Computed values

We ran RPBE on cubic potassium vanadium trifluoride (Pm-3m) (keeping the KMgF3 lattice) and found that its maximum atom-resolved spin moment is 2.721 μ_B. We ran HSEsol on hexagonal Pb2Cr (P6_222) and found that its maximum atom-resolved spin moment is 4.258 μ_B. We ran DFT (r2SCAN) on Hf3VN4 (P4/mmm) (remark: doubtful) and found that its maximum atom-resolved spin moment is 2.054 μ_B. We ran DFT (LDA) on cubic NiTiGe (F-43m) (keeping the TiPtGe lattice) and found that its maximum atom-resolved spin moment is 0.000 μ_B. We ran MS2 on cubic titanium dibromide (Fm-3m) and found that its maximum atom-resolved spin moment is 1.485 μ_B. We ran WC on cubic titanium nickel tin (F-43m) (keeping the HfNiSn lattice) and found that its maximum atom-resolved spin moment is 0.000 μ_B. We ran r2SCAN+rVV10 on hexagonal VCsBr3 (P6_3/mmc) and found that its maximum atom-resolved spin moment is 2.633 μ_B. In the lab, VCsBr3 (P63/mmc) shows an ordered moment of 1.8 μB (CsNiCl3 type, for V, extrapolated to 0 K, neutron diffraction). We ran revPBE on trigonal RuCuAg2 (P3m1) (keeping the Ag2CuAl lattice) (remark: doubtful) and found that its maximum atom-resolved spin moment is 0.601 μ_B. We ran SCAN on cubic NiLuSb (F-43m) (keeping the TiNiSb lattice) and found that its maximum atom-resolved spin moment is 0.000 μ_B. We ran DFT (LDA) on tetragonal Zn2CuO3 (I4/mmm) and found that its maximum atom-resolved spin moment is 0.000 μ_B. When tetragonal AlAgRuPt (I-4m2) (keeping the TiRuAgAl lattice) is calculated with DFT-PBE (remark: doubtful), the maximum atom-resolved spin moment is 0.654 μ_B.